Crystal & Space group & Case & Functional & Remark & Result \\
\hline
Pb$_2$RuNaO$_6$ & P2$_1$/c, monoclinic & - & HSE06 & - & computed band-gap energy 0.0 eV \\
theta-Al2Cu & I4/mcm & (101) surface, 7.5 Å film & LDA & doubtful: it includes the strain energy of another functional's geometry & surface formation energy 1.3 J m⁻² \\
FeCa$_2$O$_3$Br & P4/nmm, tetragonal & 2D form, 1 ML & r²SCAN+D3(BJ) & not the ground state & E$_f$ -2.5 eV/atom \\
Pd$_2$UGe$_2$(100) & I4/mmm, tetragonal & thickness t = 6.1 Å & LDA & not the ground state & D(E) averaged from about 0.2 eV below to about 0.2 eV above E$_F$ 2.250 states/eV per atom; near-E$_F$ spin polarization 72.88 % \\
Mo$_2$WS$_4$Te$_2$ & Cm, monoclinic & 2D form, 2 ML & r²SCAN+D3(BJ) & - & computed band-gap energy 1.2 eV \\
ZnAl4O7 & C2/c & neutral Al vacancy (site 2 of 2), 48-atom cell & PBEsol & doubtful: the cell isn't fully relaxed & total spin moment m$_s$ of the cell 1 μ_B; largest on-site spin moment 0.597 μ_B \\
Ge3Si8C & Cm & neutral Ge vacancy (next to 1 C), 36-atom cell, from the pure elements & r2SCAN & - & defect formation enthalpy ΔH$_f$ 1.2 eV \\
MAX-phase GaTi$_2$N & - & Hg replacing Ga, 1/8 substitution & r²SCAN+rVV10 & - & D(E) averaged from about 0.4 eV below to about 0.4 eV above E$_F$ 0.417 states/eV per atom \\
Cd5Hg7S10Se2 & Pm & - & Stillinger-Weber (force field) & - & mean atomic volume 25 Å³/atom \\
AuY$_{15}$O$_{24}$ & R$\bar{3}$, rhombohedral & - & HSE06 & - & computed largest E$_g$ near the Fermi energy 2.264 eV; computed HOMO-LUMO energy gap ΔE$_{HL}$ 2.264 eV; largest on-site spin moment 0.918 μ_B \\
Nb$_2$Se(100) & C2/m, monoclinic & thickness t = 13.9 Å & MS0 & - & work function 3.9 eV \\
Hf2TiVTa4Ge4 & Amm2 & - & r2SCAN & - & mass density 11.65 g/cm³; mean NN distance 2.684 Å; lattice constant a 5.398 Å; b 5.398 Å; c lattice constant 14.39 Å; mean Ti–neighbor distance (5 nearest neighbors) 2.735 Å \\
NiCoBaP$_2$(100) & I$\bar{4}$m2, tetragonal & thickness t = 5.7 Å & HSE06 & doubtful: it includes the strain energy of another functional's geometry & surface formation energy 0.8 J m⁻² \\
Co$_5$Ti$_3$B$_2$ & P4/mbm, tetragonal & neutral vacancy on the B sublattice, 40-atom host supercell & HSE06 & - & D(E) averaged from about 0.4 eV below to about 0.4 eV above E$_F$ 0.293 states/eV per atom \\
In$_4$AuIrSr$_2$ & Amm2, orthorhombic & - & PET-OMat-S (machine-learned potential) & without LO-TO splitting & maximum zone-center phonon frequency (no LO-TO splitting) 145 cm-1 \\
Al$_7$Ag$_4$(001) & C2/m, monoclinic & thickness t = 6.6 Å & BEEF-vdW & doubtful: it includes the strain energy of another functional's geometry & surface formation energy 1.0 J m⁻² \\
Al$_5$PAsSb$_3$ & Imm2, orthorhombic & - & HSE06 & - & computed lowest direct band-gap energy E$_{dir}$ 1.565 eV \\
Sn$_5$Ge$_7$ & P3, trigonal & - & PBEsol & - & D(E) averaged from about 0.4 eV below to about 0.4 eV above E$_F$ 0.129 states/eV per atom \\
double perovskite RuLa$_2$NaO$_6$ & - & Ca replacing Na, 1/4 substitution & PBEsol & not the ground state & substitution energy -2.7 eV \\
KAuBr3 & C2/m & - & optB88-vdW & doubtful: it includes the strain energy of another functional's geometry & E$_f$ -1.1 eV/atom \\
SnAg$_2$S$_2$Te(100) & Cmc2$_1$, orthorhombic & thickness t = 6.1 Å & HISS & doubtful: it includes the strain energy of another functional's geometry & surface formation energy 0.2 J m⁻² \\
Ni$_5$Fe & P4/mmm, tetragonal & - & r2SCAN & - & mean atomic volume 11 Å³/atom \\
Au$_2$YMg & P4/mmm, tetragonal & - & HSE06 & - & elastic modulus C$_{33}$ 123.7 GPa; elastic modulus C$_{44}$ 34.78 GPa; Poisson's ratio (Voigt–Reuss–Hill average) 0.320; polycrystalline longitudinal sound velocity 3.494 km/s; transverse wave speed c$_T$ in a polycrystalline solid 1.798 km/s; Debye temperature Θ$_D$ from the average sound velocity 218.7 K \\
tantalum(V) oxide & Cmmm, orthorhombic & Mg replacing Ta, 1/8 substitution & DD-RSH-CAM & - & computed HOMO-LUMO energy gap ΔE$_{HL}$ 1.491 eV; total spin moment m$_s$ of the cell 3 μ_B; largest on-site spin moment 0.893 μ_B \\
phosphonium bromide & P4/nmm, tetragonal & neutral H self-interstitial, 48-atom host supercell & GW (G0W0@r²SCAN) & - & computed largest E$_g$ near the Fermi energy 3.414 eV; computed HOMO-LUMO energy gap ΔE$_{HL}$ 3.414 eV \\
inverse perovskite InTi$_3$N & - & Rh replacing Ti, 1/24 substitution & HSEsol & doubtful: the moment doesn't fit the electron count, so bands are partly filled on this k-mesh & computed HOMO-LUMO energy gap ΔE$_{HL}$ 0.000 eV; total spin moment m$_s$ of the cell 3.5 μ_B; largest on-site spin moment 0.812 μ_B \\
Zn$_2$Si$_3$O$_8$ & C2/m, monoclinic & S replacing O (site 1 of 4), 1/24 substitution & vdW-DF-cx & doubtful: it includes the strain energy of another functional's geometry & substitution energy 3.0 eV \\
Al$_2$BaSe$_2$Te$_2$ & Cccm, orthorhombic & - & r2SCAN & - & effective mass of electrons 0.44 mₑ \\
Ta2V2C3 & P-1 & Hf substituting for Ta, 1 in 10 & vdW-DF3-opt1 & doubtful: it includes the strain energy of another functional's geometry & substitution energy -0.6 eV \\
BeGeAs$_2$ & I$\bar{4}$2d, tetragonal & Se replacing As, 1/20 substitution & PET-MAD-S 1.6 (machine-learned potential) & - & substitution energy 0.0 eV \\
GaRu$_4$Ti$_5$(110) & P4/mmm, tetragonal & thickness t = 8.7 Å & PBEsol & - & D(E) averaged from about 0.2 eV below to about 0.2 eV above E$_F$ 0.773 states/eV per atom \\
rhombohedral elemental bismuth & - & substitutional Ta, 1/32 substitution & PBEsol & doubtful & D(E) averaged from about 0.4 eV below to about 0.4 eV above E$_F$ 0.467 states/eV per atom \\